Calculated properties

Calculations on the reaction O-H* + SiMe3(NMe2) + H2O → O-SiMe3* + HNMe2 + H2O (first ligand exchange) on α-cristobalite SiO2(101) with 4.9 single silanols per nm² (1.63 nm² cell) with RPBE//r2SCAN+rVV10 (remark: r2SCAN+rVV10 missed its lab check on barriers; a lower path may exist) yield an activation barrier (largest rise from a minimum to a saddle) of 1.00 eV. With HSE06-D3(BJ)//r2SCAN+rVV10 with a ωB97M-V cluster correction, we obtain for the etch step (*Ge)2(*GeH)Ge• + CH2F2(g) → (*Ge)2(*GeH)GeF + CH2F(g) (the dangling bond taking F from CH2F2) on Ge(100)-(2×1):H with one H per dimer atom (1.28 nm² cell) (remark: r2SCAN+rVV10 missed its lab check on barriers; semilocal DFT tends to lower or remove radicals' barriers) an activation barrier (from the adsorbed state) of 1.67 eV, a transition-state energy (relative to the separated reactants) of 1.46 eV, a reverse barrier (from the adsorbed products) of 1.27 eV and an overall barrier (largest rise from any state to a later one, desorption included) of 1.67 eV. With rev-vdW-DF2//r2SCAN+rVV10, we obtain for the etch step (*Si)SiI3 + HF(g) → *SiH + SiI3F(g) (HF breaking the last Si-Si back bond) on Si(111) surface with each topmost Si atom bonded to one H atom (1.15 nm² cell) (remark: r2SCAN+rVV10 missed its lab check on barriers; a lower path may exist) an activation barrier (from the adsorbed state) of 1.88 eV, a transition-state energy (relative to the separated reactants) of 1.66 eV and a reverse barrier (from the adsorbed products) of 2.68 eV. Calculations on the etch step CH2F2(g) → CH2F (on 1 Al and 1 O) + F (on 1 Al) (CH2F2 breaking its C-F bond) on Al<sub>2</sub>O<sub>3</sub>(1-102) (α phase, clean surface) (1.22 nm² cell) with rev-vdW-DF2//r2SCAN+rVV10 (remark: not checked against measurements) yield an activation barrier (from the adsorbed state) of 1.34 eV, a transition-state energy (relative to the separated reactants) of 0.56 eV and a reverse barrier of 2.38 eV. With r2SCAN+rVV10, we obtain for the etch step CH3F(g) → CH3 (on 1 As) + F (on 1 In) (CH3F breaking its C-F bond) on bare InAs(110) (1.57 nm² cell) (remark: not checked against measurements) an activation barrier (from the adsorbed state) of 0.67 eV, a transition-state energy (relative to the separated reactants) of 0.22 eV and a reverse barrier of 1.47 eV. With HSE06-D3(BJ)//r2SCAN+rVV10, we obtain for the reaction Ga-N-H* + AlMe3 → Ga-N-AlMe2* + CH4 (next cycle's ligand exchange; following N-H* + GaMe3 → N-GaMe2* + CH4 and then N-GaMe2* + NH3 → N-GaMe(NH2)* + CH4 and then N-GaMe(NH2)* + NH3 → N-Ga(NH2)2* + CH4; the grafted Ga is bonded to one N and one NH2 of the surface) on (0001) surface of β-Si<sub>3</sub>N<sub>4</sub> covered with NH<sub>2</sub> (6.0 nm⁻²) and NH (6.0 nm⁻²) (1.50 nm² cell) (remark: r2SCAN+rVV10 missed its lab check on barriers) an activation barrier (from the adsorbed state) of 1.57 eV, a transition-state energy (relative to the separated reactants) of -0.32 eV and a reverse barrier (from the adsorbed products) of 1.11 eV. With RPBE//r2SCAN+rVV10, we obtain for the reaction PHC(CH3)3* → PC(CH3)3* + H* (decomposition of an adsorbed fragment; the group's H moves to a surface Ge atom that is three or more bonds from its site, and its P atom bonds to a surface Si atom that is two bonds from its site) at the two atoms of one dimer (Si-PHC(CH3)3 and Si-H) on Si<sub>0.5</sub>Ge<sub>0.5</sub>(001)-(2×1) at the Si in-plane lattice parameter (ε = −2.0%), otherwise clean (2.36 nm² cell) (remark: r2SCAN+rVV10 missed its lab check on barriers; may be too high, as neighbouring dimers tilt alike at a saddle; one random arrangement of the alloy) an activation barrier of 0.73 eV and a reverse barrier of 0.85 eV. Calculations on the reaction B(C2H5)3(g) + H* → B(C2H5)2* + C2H6(g) (exchange with a surface group; the molecule's C atom bonds to the surface group's H atom, and the rest of the molecule stays on the surface) at a surface N atom on GaN (000-1) face covered with adsorbed hydrogen (H on three top atoms in four, 1.05 nm² cell) with RPBE//r2SCAN+rVV10 (remark: not checked against measurements) yield an activation barrier (from the adsorbed state) of 2.69 eV, a transition-state energy (relative to the separated reactants) of 2.98 eV, a reverse barrier (from the adsorbed products) of 2.92 eV and an overall barrier (largest rise from any state to a later one, desorption included) of 2.98 eV. Calculations on the reaction NH2N(CH3)2(g) → NH2* + N(CH3)2* (dissociative adsorption; NH2 goes to the N rest atom and N(CH3)2 to the Al adatom) at an adatom and the nearest rest atom (bare Al and bare N) on 2×2 Al adatom structure of clean AlN(000-1) (1.00 nm² cell) with r2SCAN+rVV10 (remark: this method missed its lab check on barriers) yield an activation barrier (from the adsorbed state) of 1.49 eV and a transition-state energy (relative to the separated reactants) of -1.01 eV.